Simulation summary

## orthorhombic AgCs₄Cu₃ in Pmm2, No. 25, (001) biaxial strain, ε = -1%
DFT-r2SCAN results
energy relative to the unstrained cell: 0.514 meV/atom
mean in-plane stress, positive in tension: -0.213 GPa

## cubic GaIr₂Sc in Fm-3m, No. 225, (110) biaxial strain, ε = -1%
SevenNet-l3i5 (machine-learned potential) results
energy relative to the unstrained cell: 2.584 meV/atom
mean in-plane stress, positive in tension: -2.746 GPa

## InSiTe3 in P-31m, +2.4% biaxial strain in the (0001) plane
rVV10 results
energy relative to the unstrained cell: 9.090 meV/atom
mean in-plane stress, positive in tension: 1.814 GPa

## rhombohedral Al₄As₃P in R3m, No. 160, (0001) biaxial strain, ε = -1%
MS-PBEl results
energy relative to the unstrained cell: 2.529 meV/atom
mean in-plane stress, positive in tension: -1.782 GPa

## orthorhombic As₂In₅Sb₃ in Imm2, No. 44, (001) biaxial strain, ε = -4.5%
DFT-r2SCAN results
energy relative to the unstrained cell: 30.63 meV/atom
mean in-plane stress, positive in tension: -3.539 GPa

## orthorhombic Mg₃SSe₂ in Immm, No. 71, (001) biaxial strain, ε = +1%
PET-OMat-S (machine-learned potential) results
energy relative to the unstrained cell: 1.646 meV/atom
mean in-plane stress, positive in tension: 1.304 GPa

## cubic Al₃BN₄ in P-43m, No. 215, (110) biaxial strain, ε = -0.5%
PET-OMat-S (machine-learned potential) results
energy relative to the unstrained cell: 0.725 meV/atom
mean in-plane stress, positive in tension: -2.579 GPa

## hexagonal ScTe in P6₃/mmc, No. 194, (0001) biaxial strain, ε = +0.8%
PET-OMat-S (machine-learned potential) results
energy relative to the unstrained cell: 0.754 meV/atom
mean in-plane stress, positive in tension: 0.585 GPa

## ZrTiPt2Si2 in P-4m2, -2.4% biaxial strain in the (100) plane, other dimensions held
MS1 results
energy relative to the unstrained cell: 27.59 meV/atom
mean in-plane stress, positive in tension: -10.90 GPa

## tetragonal Cd₃Cl₄HgTl₄ in I-42m, No. 121, (001) biaxial strain, ε = +1.2%
DFT-r2SCAN results
energy relative to the unstrained cell: 1.163 meV/atom
mean in-plane stress, positive in tension: 0.517 GPa

## tetragonal As₂BrIZn₄ in I-4, No. 82, (100) biaxial strain, ε = -1.6%
DFT-r2SCAN results
energy relative to the unstrained cell: 2.221 meV/atom
mean in-plane stress, positive in tension: -0.865 GPa

## triclinic AuInTe₂ in P1, No. 1, (001) biaxial strain, ε = +1.6%
r2SCAN+SOC results
energy relative to the unstrained cell: 2.464 meV/atom
mean in-plane stress, positive in tension: 0.752 GPa